K3Nb3Si2O13 (No. 190) by r²SCAN (remark: has imaginary modes) → largest imaginary phonon frequency -207 cm⁻¹, maximum phonon frequency 1152 cm⁻¹, frequency of the highest longitudinal optical (LO) mode at the Γ point 1152 cm⁻¹
Lu5NiPb3 (P63/mcm) by r²SCAN (remark: has imaginary modes) → largest imaginary phonon frequency -38 cm⁻¹, maximum phonon frequency 168 cm⁻¹
Ag2TeS3 (Cmc21) by r²SCAN+rVV10 (remark: has imaginary modes) → largest imaginary phonon frequency -29 cm⁻¹, maximum phonon frequency 354 cm⁻¹, frequency of the highest longitudinal optical (LO) mode at the Γ point 353 cm⁻¹
Sr3Mn2RhO9 (P-3m1) by r²SCAN+U (remark: has imaginary modes) → largest imaginary phonon frequency -114 cm⁻¹
Ba3SrCa2Mo2O12 (No. 115) by r²SCAN (remark: has imaginary modes) → largest imaginary phonon frequency -120 cm⁻¹, maximum phonon frequency 823 cm⁻¹
Ag4Cu3F10 (No. 139) by r²SCAN (remark: has imaginary modes) → largest imaginary phonon frequency -320 cm⁻¹
Ag5CoF8 (No. 82) by r²SCAN+U (remark: has imaginary modes) → largest imaginary phonon frequency -199 cm⁻¹, maximum phonon frequency 427 cm⁻¹, frequency of the highest longitudinal optical (LO) mode at the Γ point 406 cm⁻¹
LiTaO3 (No. 62) by r²SCAN (remark: has imaginary modes) → largest imaginary phonon frequency -92 cm⁻¹, maximum phonon frequency 898 cm⁻¹, frequency of the highest longitudinal optical (LO) mode at the Γ point 898 cm⁻¹
La2ZnCrO6 (No. 2) by r²SCAN+U (remark: has imaginary modes) → largest imaginary phonon frequency -57 cm⁻¹, maximum phonon frequency 709 cm⁻¹
ZnRe2O8 (P-3m1) by r²SCAN+rVV10 (remark: has imaginary modes) → largest imaginary phonon frequency -36 cm⁻¹, maximum phonon frequency 1053 cm⁻¹
LaPdSb (No. 194) by r²SCAN+rVV10 (remark: has imaginary modes) → largest imaginary phonon frequency -33 cm⁻¹
BaAl2Si3O4N4 (Cmc21) by r²SCAN (remark: has imaginary modes) → largest imaginary phonon frequency -40 cm⁻¹, maximum phonon frequency 1081 cm⁻¹, frequency of the highest longitudinal optical (LO) mode at the Γ point 1081 cm⁻¹
Cs2P3 (No. 69) by r²SCAN+rVV10 (remark: has imaginary modes) → largest imaginary phonon frequency -30 cm⁻¹, maximum phonon frequency 524 cm⁻¹
CsSb2F7 (No. 15) by r²SCAN (remark: has imaginary modes) → largest imaginary phonon frequency -19 cm⁻¹, maximum phonon frequency 594 cm⁻¹, frequency of the highest longitudinal optical (LO) mode at the Γ point 594 cm⁻¹
Ca3Fe2O6 (I4/mmm) by r²SCAN+U (remark: has imaginary modes) → largest imaginary phonon frequency -114 cm⁻¹, maximum phonon frequency 761 cm⁻¹, frequency of the highest longitudinal optical (LO) mode at the Γ point 754 cm⁻¹
(O2)PdF5 (No. 1) by r²SCAN+rVV10 (remark: has imaginary modes) → largest imaginary phonon frequency -101 cm⁻¹
rhombohedral BaBiO3 by r²SCAN (remark: has imaginary modes) → largest imaginary phonon frequency -24 cm⁻¹, maximum phonon frequency 573 cm⁻¹, frequency of the highest longitudinal optical (LO) mode at the Γ point 526 cm⁻¹
9M-BaIrO3 by r²SCAN (remark: has imaginary modes) → largest imaginary phonon frequency -48 cm⁻¹
CaCrOTe2 (No. 12) by r²SCAN (remark: has imaginary modes) → largest imaginary phonon frequency -20 cm⁻¹, maximum phonon frequency 548 cm⁻¹
K2SiSe3 (C2/m) by r²SCAN+rVV10 (remark: has imaginary modes) → largest imaginary phonon frequency -11 cm⁻¹, maximum phonon frequency 498 cm⁻¹, frequency of the highest longitudinal optical (LO) mode at the Γ point 498 cm⁻¹
Ca5Cu6O12 (No. 13) by r²SCAN (remark: has imaginary modes) → largest imaginary phonon frequency -335 cm⁻¹
Ba2La2MnW2O12 (No. 166) by r²SCAN+U (remark: has imaginary modes) → largest imaginary phonon frequency -198 cm⁻¹, maximum phonon frequency 851 cm⁻¹, frequency of the highest longitudinal optical (LO) mode at the Γ point 847 cm⁻¹
Tl2WO4 (No. 164) by r²SCAN (remark: has imaginary modes) → largest imaginary phonon frequency -72 cm⁻¹, maximum phonon frequency 945 cm⁻¹
α-Sn2P2O7 by r²SCAN (remark: has imaginary modes) → largest imaginary phonon frequency -88 cm⁻¹, maximum phonon frequency 1206 cm⁻¹, frequency of the highest longitudinal optical (LO) mode at the Γ point 1206 cm⁻¹